First-principles data

## clean TiN(100) surface, reaction [C4H9S]* + Mo(C6H6)2 → [C4H9S]Mo(C6H6)* + C6H6 at a full inhibitor layer of butanethiol (bound by BuSH → C4H9S* + ½ H2; 5.6 per nm²), 1.78 nm² periodic slab, gas held at 10 Pa
transition-state theory on r²SCAN+rVV10 results
remark: not checked against measurements; from a constrained structure, not a true saddle; its electronic state is in doubt; the reference layer relaxed to a lower form; with estimated vibrations
k_B T² d ln k/dT for the reaction from the adsorbed state at 250 °C: 5.51 eV
log10 of the attempt frequency for reaction from the adsorbed state in s⁻¹ at 250 °C: 12.7
log10 of the rate constant from the adsorbed state in s⁻¹ at 250 °C: -40.4